VFe9Al2 (P4/mmm) by DFT (r2SCAN) => Al quadrupolar coupling magnitude 0.605 MHz, highest nuclear quadrupole resonance frequency of aluminum 0.182 MHz
triclinic C12H9ClN2O (P-1, No. 2) by r2SCAN+rVV10 => me* 4.00 m_e
rhombohedral EuSn2P2 (R-3m, No. 166) by r2SCAN+rVV10 => per-atom electron population of the occupied P(3p) states 3.7, occupied P 3p band center relative to the Fermi level -3.72 eV
triclinic Li2SrPuCl8 (P-1, No. 2) by r2SCAN+U => saturation magnetisation μ_0M_s 0.14 T
monoclinic PbFeBr5 (C2/c, No. 15) by r2SCAN+U+rVV10 => absolute value of the spin moment μS at the Fe site (SOC included) 3.88 μ_B
tetragonal YPdAl6 (P4/mmm, No. 123) by DFT (r2SCAN) (remark: metallic, and in good metals electrons carry most of the heat) => bulk/shear modulus ratio 1.87, longitudinal wave speed cL 6.39 km/s, transverse wave speed cT 3.57 km/s, mean sound velocity vm 3.98 km/s, Debye temp. 446 K, minimum phonon thermal conductivity 1.1 W/(m K)
tetragonal V4Cr3Ir (P4/mmm, No. 123) by DFT (r2SCAN) => absolute value of the spin moment μS at the V site (SOC included) 1.04 μ_B, absolute value of the spin moment μS at the Ir site (SOC included) 0.23 μ_B, total spin moment (SOC included) 0.69 μB per formula unit
triclinic C18H24O2 (P-1, No. 2) by r2SCAN+rVV10 => energy spacing of the two uppermost valence bands 0.95 eV
AgVF6 (C2/m) by hybrid DFT (HSE06) => calculated bandgap 2.17 eV
hexagonal MgFe3Ru3P4 (P-6m2, No. 187) by DFT (r2SCAN) => ρ × λ (worst axis) 45.8 ×10⁻¹⁶ Ω m²
trigonal Ca3Co2Cu2P4 (P-3m1, No. 164) by hybrid DFT (HSE06) => calculated bandgap 0.00 eV
monoclinic Ca2MgPt2In3 (Cm, No. 8) by DFT (r2SCAN) => color coordinate L* 75, CIELAB red-green coordinate a* 4, CIELAB b* -3, C*ab 5
orthorhombic La2GeNbN5 (Cmc21, No. 36) by DFT (r2SCAN) => per-atom electron population of the occupied Ge(4p) states 1.2, occupied Ge 4p band center relative to the valence band maximum -3.90 eV, per-atom electron population of the occupied Nb(4d) states 2.9, occupied Nb 4d band center relative to the valence band maximum -3.16 eV, per-atom electron population of the occupied N(2p) states 4.0, occupied N 2p band center relative to the valence band maximum -2.18 eV
monoclinic Sc2Pt2In3Ge (Cm, No. 8) by DFT (r2SCAN) => B0 112 GPa
NiCu2P (R3m) by DFT (r2SCAN) => average partial charge on nickel by Bader partitioning -0.01 e, average partial charge on copper by Bader partitioning 0.26 e, average partial charge on phosphorus by Bader partitioning -0.51 e
orthorhombic Y3RhPt2ZnSn2 (Amm2, No. 38) by DFT (r2SCAN) => spectral position of the reflectivity minimum 740 nm, reflectance at the dip 43 %
rhombohedral ThPaO4 (R-3m, No. 166) by DFT (r2SCAN) => calculated SOC-corrected band gap 0.00 eV
hexagonal LaMn2Rh3 (P6/mmm, No. 191) by DFT (r2SCAN) => density of states at the Fermi level 0.61 per eV per atom
CsYbP2O7 (P21/c) by DFT (r2SCAN) => energy above hull (E_hull) 0.0 meV per atom, cohesive energy 5.48 eV/atom, crystallographic density Dx 4.41 g/cc, spin-orbit-corrected formation energy per atom -2.826 eV/atom
orthorhombic Hf2TiN (Immm, No. 71) by DFT (r2SCAN) => second-order elastic constant C11 315 GPa, second-order elastic constant C12 103 GPa, second-order elastic constant C13 80.4 GPa, second-order elastic constant C22 335 GPa, second-order elastic constant C23 110 GPa, second-order elastic constant C33 270 GPa
tetragonal CaAu5Al (I-4m2, No. 119) by DFT (r2SCAN) => 3d-projected local density of states at the Fermi level per eV per calcium atom 0.40, 5d-projected local density of states at the Fermi level per eV per gold atom 0.077, 3p-projected local density of states at the Fermi level per eV per aluminum atom 0.46
SrIrZnSn (R3m) by DFT (r2SCAN) => average partial charge on strontium by Bader partitioning 1.40 e, average partial charge on iridium by Bader partitioning -1.48 e, average partial charge on zinc by Bader partitioning 0.10 e, average partial charge on tin by Bader partitioning -0.02 e
monoclinic AgS2 (Cc, No. 9) by DFT (r2SCAN) => bulk/shear modulus ratio 3.02, longitudinal wave speed cL 3.31 km/s, transverse wave speed cT 1.59 km/s, mean sound velocity vm 1.79 km/s, Debye temp. 191 K, minimum phonon thermal conductivity 0.46 W/(m K)
Pr2Co2SiC (Immm) by DFT (r2SCAN) => cobalt electric field gradient (Vzz) -5.37 ×10²¹ V/m², asymmetry parameter of the electric field gradient at Co 0.61, Co quadrupolar coupling magnitude 54.6 MHz, highest nuclear quadrupole resonance frequency of cobalt 11.2 MHz, silicon electric field gradient (Vzz) -4.63 ×10²¹ V/m², asymmetry parameter of the electric field gradient at Si 0.81